First-principles data

Calculations on ThP$_2$N$_4$ (#5) with r²SCAN yield a formation energy of -0.95 eV/atom.
Calculations on the Co$_7$Ir$_3$(110) surface (#38) with r²SCAN yield a surface energy of 2.53 J/m².
With r²SCAN, we obtain for the RbPt$_4$Ge$_4$(130) surface (#87) a surface energy of 0.78 J/m².
With r²SCAN+rVV10, we obtain for the (111) surface of Y2GaAs (Cmcm) a workfunction of 3.66 eV.
Calculations on the (110) surface of BiInO$_3$ (bismuth indate) (#33) with band alignment (HSE06, as a correction to r²SCAN) (remark: about 0.4 eV more on a face of like energy; a learned potential puts a cut that couldn't be used 0.13 J/m² lower) yield a lower of the electron and hole barriers from GaAs (HSE06, most stable facet) of 0.83 eV.
Calculations on AgCuZnSiTe$_4$ (#82) with DD-r²SCANH with spin-orbit coupling yield an energy by which the lowest direct gap exceeds the band gap with the DD-r2SCANH functional of 0.00 eV.
With an optimally tuned hybrid (PBE-based), we obtain for Cu$_3$PSe$_3$S (#8) a short-range HFX fraction α$_{SR}$ (tuned) of 25.2 % and a quadratic spread of the Wannier function used to tune the functional of 3.14 Å².
With GGA-PBEsol, we obtain for V5C2 (C2/c) a cell volume per atom of 10.4 Å^3/atom.
With an optimally tuned hybrid (PBE-based), we obtain for pyrite-type MgSe$_2$ a short-range HFX fraction α$_{SR}$ (tuned) of 34.1 % and a quadratic spread of the Wannier function used to tune the functional of 2.28 Å².
Calculations on Zn8MoP8Se7S16 (Cm) with G0W0 with spin-orbit coupling yield a calculated energy band gap of 1.16 eV.
With r²SCANh, we obtain for Sr24Ti7SnO40 (I-4m2) a mass density of 4.86 g/cm^3 and an E$_{hull}$ (compound itself excluded from the hull) of 83 meV per atom.
Calculations on the Zn$_4$B$_6$O$_{12}$Se(110) surface (#217) with band alignment in G0W0 (on r²SCAN's bands) (remark: a learned potential puts a cut that couldn't be used 0.18 J/m² lower) yield a quasiparticle ionisation energy (IE) from G_0W_0 of 9.44 eV and a depth of the G0W0 quasiparticle conduction band edge below the vacuum level of 2.17 eV.
With r²SCAN, we obtain for the neon interstitial in Pd$_2$Te (#62) (remark: with the framework broken) a binding energy for single-Ne insertion of -1.41 eV.
With r²SCAN+rVV10, we obtain for a neutral vacancy on the oxygen sublattice in BaAg$_2$MnV$_2$O$_8$ (#147) a M$_{tot}$(with vacancy) − M$_{tot}$(pristine) of 0.00 μ_B.
Calculations on K2ZnTiO4 (Pca21) with r²SCAN yield a cell volume per atom of 15.8 Å^3/atom.
Calculations on ScWTc$_2$ (#225) with r²SCAN yield a compression modulus of 231 GPa.